DFT-r2SCAN gives the V-Pd-Ni compound V2Pd9Ni in P4/mmm a density of states within about 0.4 eV of the Fermi level of 0.978 states/eV per atom, a spin polarisation near the Fermi level of 20.91 % and a largest spin moment on one atom of 1.559 μB.

WC gives Pt7Sn in Fm-3m a density of states within about 0.4 eV of the Fermi level of 0.991 states/eV per atom.

DFT-PBEsol predicts that the Mg-Rh-In compound MgRhIn2 in Cmcm has a density of states within about 0.4 eV of the Fermi level of 0.388 states/eV per atom.

DFT-PBEsol predicts that a neutral Mg antisite on the Ge site (4-fold site) in strontium magnesium indium germanide (Sr2Mg4InGe3) in P-4m2 (30-atom supercell) has a density of states within about 0.4 eV of the Fermi level of 0.265 states/eV per atom.

DFT-r2SCAN gives a neutral Cr vacancy in CrMnCoSi in F-43m (32-atom cell) (remark: doubtful: the run may have ended in a false, metastable or unconverged electronic or spin state) a density of states within about 0.4 eV of the Fermi level of 0.444 states/eV per atom, a spin polarisation near the Fermi level of 49.65 %, a net spin moment of the cell of 57.83 μB and a largest spin moment on one atom of 3.557 μB.

r²SCAN+D4 predicts that a neutral Ca vacancy (next to 6 Ba and 6 Ca) in Ba4Ca5 in I4/mmm (27-atom cell) has a density of states within about 0.4 eV of the Fermi level of 1.419 states/eV per atom.

DFT-HSE06 gives Ge at the Ga position in platinum gallium silicide (Pt4GaSi) in P4/mmm (1 out of 4) (remark: doubtful) a density of states within about 0.4 eV of the Fermi level of 0.160 states/eV per atom.

PBEsol+D3(BJ) predicts that the Ag-Au-Sn compound Ag4Au4Sn in Imm2 has a density of states within about 0.4 eV of the Fermi level of 0.291 states/eV per atom.